| Formula | Case | Method | Remark | Thermodynamic transition level ε(+1/0) relative to the Si valence band maximum [eV] |
|---|---|---|---|---|
| Si vacancy with added 3 H near the interface of SiO2 on Si(001) (model 3) | 3.4 angstroms inside the silicon from interface 1 | r2SCAN meta-GGA | one site in one model; one charge is only metastable; the same calculation in HSE06 missed its lab check | -0.17 |